First-principles data

Mg3ZrRh2 [Amm2] | DFT-r2SCAN | unscreened Drude plasma frequency ħω_p 1.94 eV | lowest principal unscreened plasma frequency 1.79 eV | lowest bulk plasmon energy 12.92 eV | opaque-surface solar absorptance α_sol 43 % | T_lum (film thickness 10 nm) 24 % | energy width ΔE of the hyperbolic window 0.00 eV
MgPd3In2 [P-3m1] | DFT-r2SCAN | unscreened Drude plasma frequency ħω_p 7.60 eV | lowest bulk plasmon energy 11.59 eV | localized surface plasmon resonance quality factor −ε1/ε2 at 633 nm 2.5 | opaque-surface solar absorptance α_sol 26 % | T_lum (film thickness 10 nm) 65 % | energy width ΔE of the hyperbolic window 0.00 eV
ZnGa6Al12 [No. 148] | DFT-r2SCAN | unscreened Drude plasma frequency ħω_p 6.65 eV | lowest principal unscreened plasma frequency 6.40 eV | lowest bulk plasmon energy 14.71 eV | localized surface plasmon resonance quality factor −ε1/ε2 at 633 nm 1.6 | opaque-surface solar absorptance α_sol 12 % | T_lum (film thickness 10 nm) 8 %
Pd3Pt2Au4 [No. 12] | DFT-r2SCAN | unscreened Drude plasma frequency ħω_p 5.37 eV | lowest principal unscreened plasma frequency 4.63 eV | localized surface plasmon resonance quality factor −ε1/ε2 at 633 nm 0.62 | opaque-surface solar absorptance α_sol 30 % | T_lum (film thickness 10 nm) 26 % | energy width ΔE of the hyperbolic window 0.00 eV
EuAuP [No. 194] | DFT-r2SCAN | unscreened Drude plasma frequency ħω_p 1.59 eV | lowest principal unscreened plasma frequency 1.02 eV | lowest bulk plasmon energy 13.90 eV | opaque-surface solar absorptance α_sol 61 % | T_lum (film thickness 10 nm) 31 % | energy width ΔE of the hyperbolic window 0.00 eV
Mg8IrAg2 [No. 12] | DFT-r2SCAN | unscreened Drude plasma frequency ħω_p 5.45 eV | lowest principal unscreened plasma frequency 4.54 eV | lowest bulk plasmon energy 11.06 eV | localized surface plasmon resonance quality factor −ε1/ε2 at 633 nm 0.55 | opaque-surface solar absorptance α_sol 26 % | T_lum (film thickness 10 nm) 24 %
YNi4ZnAl2 [R-3m] | DFT-r2SCAN | unscreened Drude plasma frequency ħω_p 4.78 eV | lowest principal unscreened plasma frequency 3.77 eV | lowest bulk plasmon energy 15.05 eV | localized surface plasmon resonance quality factor −ε1/ε2 at 633 nm 0.63 | opaque-surface solar absorptance α_sol 33 % | T_lum (film thickness 10 nm) 33 %
Sr2Au3InGe4 [No. 115] | DFT-r2SCAN | unscreened Drude plasma frequency ħω_p 4.34 eV | lowest principal unscreened plasma frequency 2.94 eV | lowest bulk plasmon energy 12.89 eV | opaque-surface solar absorptance α_sol 42 % | T_lum (film thickness 10 nm) 25 % | energy width ΔE of the hyperbolic window 0.00 eV